Computed values

At the r2SCAN on r2SCAN+rVV10 geometries level, a surface Co atom (bonded to 7 Si, and to W of the adsorbate; 0.3 Å below the adsorbate-free surface's top heavy atom) beside reacted WCl6 (split into Cl5W (on Co and Si) and Cl (on Si)) on clean Si-Co-Si trilayer-terminated CoSi2(111) (coverage 0.91 per nm²) (remark: other products may be lower) shows a net Bader charge of the cobalt atom in the ground state of -1.10 e and a Bader charge of Co with the core hole (hole charge included) of -0.82 e.
According to DFT-r2SCAN, an Co atom inserted into amorphous Zr2Al2O7 (charge +1, mean over cells' lowest sites) (remark: a learned potential made the glass) has a Bader charge of Co of 0.90 e and a total spin moment of the cell of 2 μB.
According to DFT-r2SCAN, an Co atom inserted into amorphous Al3O3N (charge +1, mean over cells' lowest sites) (remark: a learned potential made the glass) has a Bader charge of Co of 0.66 e and a total spin moment of the cell of 2 μB.
According to r2SCAN on r2SCAN+rVV10 geometries, a Co atom (bonded to N and 3 C) of intact adsorbed Co(CO)3(NO) on hydroxyl-covered monoclinic HfO2(-111) with OH densities of 2.3 nm⁻² (terminal) and 2.3 nm⁻² (bridging) (coverage 0.76 per nm²) (remark: a bond of the surface opens) has a net Bader charge of the cobalt atom in the ground state of 0.69 e, a Bader charge of Co with the core hole (hole charge included) of 0.54 e and a number of electrons gained by the adsorbate on core-hole formation from Bader analysis, which overestimates the charge transfer of 0.21.
At the DFT-r2SCAN level, an Co atom inserted into amorphous Sc2O3 (charge +2, mean over cells) (remark: a learned potential made the glass) shows a Bader net charge q_B of Co at the top of the migration barrier of 1.17 e, a total spin moment at the transition state (TS) of the hop of 3 μB, a Co nearest-neighbor distance at the top of the migration barrier of 1.87 angstrom and a transition-state strain energy of the glass matrix for migration of 3.38 eV.
At the r2SCAN on r2SCAN+rVV10 geometries level, a surface Co atom (bonded to 9 Co, and to C of the adsorbate; 0.1 Å above the adsorbate-free surface's top heavy atom; one of 3 alike) beside the adsorbed product of the step NMe2* → NMe* + CH3* (earlier: NMe2 is adsorbed alone) on clean Co(0001) surface (coverage 1.19 per nm²) (remark: the product may have lower forms) shows a net Bader charge of the cobalt atom in the ground state of 0.11 e, a Bader charge of Co with the core hole (hole charge included) of -0.01 e, a ground-state spin moment on the cobalt atom of 1.83 μB and an on-site spin magnetic moment μ_s of Co (XPS final state, with core hole) of 0.50 μB.
According to DFT-r2SCAN, a single Co impurity atom in a bond-switched amorphous SiO2 network at ordinary density (charge +1, mean over cells) (remark: the glass is a bond-switching model) has a Bader net charge q_B of Co at the top of the migration barrier of 0.80 e, a total spin moment at the transition state (TS) of the hop of 2 μB, a Co nearest-neighbor distance at the top of the migration barrier of 1.97 angstrom and a transition-state strain energy of the glass matrix for migration of 0.70 eV.